Simulation summary

With PBEsol, we obtain for the (10$\bar{1}$0) facet of trigonal Al$_3$Cu$_2$ (space group P$\bar{3}$m1, #164) (7.2 Å film) a density of states within about 0.2 eV of the Fermi level of 0.398 states/eV per atom. With MACE-MPA-0 (machine-learned potential), we obtain for trigonal MgS$_2$Se$_2$Zn$_3$ (space group P3m1, #156) a volume of 22.8 Å³/atom. Calculations on the (11$\bar{2}$0) facet of trigonal C$_4$Si$_3$Ta (space group P3m1, #156) (4.7 Å film) with r²SCAN yield a work function of 4.67 eV. With LDA, we obtain for the (11$\bar{2}$0) facet of hexagonal PbSe$_2$Ta (space group P$\bar{6}$m2, #187) (6.8 Å film) a mean distance to the nearest neighbour of 2.605 Å, a distance between the film's outermost nuclei of 5.279 Å and a shortest distance between two atoms of 2.450 Å. Calculations on the (111) facet of L12 PdPt$_3$ (9.1 Å film) with PBE yield a density of states within about 0.2 eV of the Fermi level of 2.009 states/eV per atom. With PBEsol, we obtain for a (0001) slab of Al$_2$O$_3$ (about 11 Å thick, with Y for the outermost Al) an electron affinity of 1.08 eV. With PET-OMAD-S (machine-learned potential), we obtain for L10 AuPd a shear modulus (Hill average) of 36.52 GPa, a Young's modulus (Hill average) of 102.5 GPa, an energy of mixing from Pd and Au in the Fm-3m structure of -85.65 meV/atom, a Poisson's ratio (Hill average) of 0.404, a longitudinal speed of sound in a polycrystal of 3.751 km/s and a transverse speed of sound in a polycrystal of 1.508 km/s. Calculations on TaSiC2 (space group R3m) with PBE yield a density of states within about 0.2 eV of the Fermi level of 0.390 states/eV per atom and a mean Fermi velocity of 3.632 10⁵ m/s. With HSE06, we obtain for the (10$\bar{1}$0) facet of wurtzite BP (5.5 Å film) a computed band gap of 1.70 eV. When bulk BP (adamantine, F-43m) is measured, the band gap is 2.0 eV (300 K). With LDA, we obtain for the (110) surface of HfTiGe2Si2 (space group F222) (10.9 Å film) a density of states within about 0.2 eV of the Fermi level of 0.509 states/eV per atom. Calculations on a neutral vacancy on the Si sublattice in tetragonal C$_8$NbSi$_4$Ta$_3$ (space group I$\bar{4}$m2, #119) (32-atom cell, from the pure elements) with WC (remark: doubtful: it includes the strain energy of another functional's geometry) yield a formation energy of 2.36 eV. With PBEsol, we obtain for the (001) facet of monoclinic Ge$_3$Sn$_4$ (space group C2/m, #12) (6.1 Å film) a surface energy of 0.38 J/m2. Calculations on triclinic MnReSb$_8$ (space group P1, #1) with RPBE (remark: doubtful) yield a volume of 28.8 Å³/atom. With PBE, we obtain for orthorhombic Co$_8$Nb$_2$NiTa (space group Pmm2, #25) a formation energy of -0.21 eV/atom. With RPBE, we obtain for the (100) surface of InGaN2 (space group Pmn21) (5.0 Å film) (remark: doubtful: it includes the strain energy of another functional's geometry) a surface energy of 1.26 J/m2. Calculations on YLuS3 (space group R32) with r²SCAN yield a formation energy of -2.37 eV/atom. With PBE, we obtain for YLuO3 (space group R3c) a computed band gap of 4.41 eV. Calculations on the (001) facet of moganite (O$_2$Si) (space group C2/c, #15) (13.7 Å film) with r²SCAN yield an ionization energy of 7.03 eV. When O2Si (amorphous) is measured, the ionisation energy is 9.4 eV. With PBEsol, we obtain for the (001) facet of orthorhombic NbSi$_6$Ta$_2$ (space group C222, #21) (13.2 Å film) a work function of 4.27 eV. Calculations on the (001) facet of cubic MnSe (space group Fm$\bar{3}$m, #225) (7.9 Å film) with PBEsol (remark: not the ground state) yield a net magnetic moment of 2.32 μB/atom. With PBE, we obtain for Al7InGa2As4Sb6 (space group Pm) a mean electron effective mass of 0.06 m_e. Calculations on a (100) slab of AsGa$_2$InP$_2$ (about 8 Å thick (on the ordered crystal's own axes), with Sb for the outermost As) with SCAN yield an ionization energy of 5.19 eV. Calculations on orthorhombic Si$_2$TiZr (space group Pmc2$_1$, #26) with SevenNet-0 (machine-learned potential) yield a lowest optical phonon at the zone centre (negative if imaginary) of 111.9 cm⁻¹. With GLLB-SC, we obtain for a sheet of BiSbBr6 a computed band gap of 4.18 eV.